Computed values

Experiment gives unstrained SnS2 (berndtite C6, P-3m1) a = 3.639, c = 5.868 Å. Experiment gives unstrained SnS2 (hexagonal, P-3m1) a density of 4.5 g/cm³.
Q: What does PBE+D3(BJ) give for 2H-SnS2 (space group P-3m1) (+0.8% biaxial strain in the (0001) plane)?
A: The cell length a is 3.697 Å, the lattice parameter c is 5.757 Å, the ρ is 4.456 g/cm3, the mean nearest-neighbour (NN) spacing is 2.590 Å, the shortest S–X distance (X in the first shell) is 2.590 Å and the maximum distance from S to its first-shell neighbors is 2.590 Å.

Task: estimate the DFT (r2SCAN) result for a 2D sheet of hafnium telluride HfTe5.
Answer: cell length a 4.034 Å, unit-cell edge length b 13.78 Å, mean nearest-neighbour (NN) spacing 2.885 Å, thickness excluding van der Waals radii 5.363 Å, shortest Hf–X distance (X in the first shell) 2.955 Å and maximum distance from Hf to its first-shell neighbors 2.980 Å

Task: estimate the DFT (r2SCAN) result for Si8CGe7 (space group Amm2).
Answer: cell length a 3.821 Å, unit-cell edge length b 15.24 Å, lattice parameter c 10.79 Å, ρ 3.939 g/cm3, mean nearest-neighbour (NN) spacing 2.270 Å and shortest Si–X distance (X in the first shell) 1.944 Å

Q: What does PBE+U give for rhombohedral intermetallic EuNdCo17 (space group R3m)?
A: The cell length a is 8.376 Å and the lattice parameter c is 12.17 Å.

Task: estimate the DFT (PBE) result for rhombohedral Sb2SiZn (space group R3m).
Answer: cell length a 4.330 Å, lattice parameter c 21.03 Å, ρ 4.917 g/cm3 and mean nearest-neighbour (NN) spacing 2.608 Å

Task: estimate the DFT (PBE) result for La2Fe2Zn3Bi (space group Cmcm).
Answer: cell length a 4.532 Å, unit-cell edge length b 16.55 Å and lattice parameter c 9.160 Å

Q: What does PBE+D3(BJ) give for trigonal ordered Hf0.25Zr0.25Ti0.5S2 (space group P3m1) (+3% biaxial strain in the (0001) plane)?
A: The cell length a is 3.608 Å, the lattice parameter c is 22.17 Å, the ρ is 4.131 g/cm3, the mean nearest-neighbour (NN) spacing is 2.507 Å, the shortest S–X distance (X in the first shell) is 2.467 Å and the maximum distance from S to its first-shell neighbors is 2.550 Å.

Q: What does rev-vdW-DF2 give for trigonal Ga2Ge2Se5 (space group P-3m1) (at 4 GPa)?
A: The cell length a is 3.776 Å, the lattice parameter c is 15.07 Å, the ρ is 6.064 g/cm3, the mean nearest-neighbour (NN) spacing is 2.617 Å, the shortest Ga–X distance (X in the first shell) is 2.498 Å and the maximum distance from Ga to its first-shell neighbors is 2.792 Å.